DFT results

r2SCAN+rVV10 predicts that TaI5 adsorbed on the clean Cu(111) surface (intact molecule, surface coverage 1.14 nm^-2) has a shortest bond from adsorbate I to surface Cu of 2.66 Å, a shortest bond from adsorbate Ta to surface Cu of 2.51 Å and a largest change in I-Ta bond length on adsorption of 0.258 Å.